Computed values

AlN, Li_Al–Sc_Al, charge -1, spin 1/2, about Cs symmetry, nucleus: Al with 4 N at 1.85 to 1.91 Å, 1.85 Å from the atom with the most spin, mean of 2 alike by r2SCAN on HSE06 geometries (remark: the isotropic part lacks core polarization) => isotropic ²⁷Al hyperfine coupling a -23.9 MHz, axial ²⁷Al hyperfine coupling b (A∥ = a + 2b) 0.78 MHz
sapphire (Al2O3), point defect Ta_Al, charge +1, spin 1/2, about C1 symmetry, nucleus: Al with 6 O at 1.85 to 1.98 Å, 3.59 Å from the atom with the most spin by PBEsol on HSE06 geometries (remark: the isotropic part lacks core polarization) => isotropic ²⁷Al hyperfine coupling a 21.0 MHz, axial ²⁷Al hyperfine coupling b (A∥ = a + 2b) 1.16 MHz